Computed values

## amorphous In-Ga oxide (In:Ga = 1:2), Ga atom (bonded to 4 O at 1.84 to 1.90 Å), defect-free, quenched sample 6
r2SCAN with semicore states results
remark: such values missed their lab check; a learned potential made the glass
C_Q(⁷¹Ga): 14.0 MHz